Calculated properties

- orthorhombic Mg2AgAuO4 (Cmmm): DFT (r2SCAN) (remark: doubtful: two programs disagree under PBEsol) excess enthalpy over a mechanical mixture of Cmmm MgAgO2 and Cmmm MgAuO2 10.46 meV atom⁻¹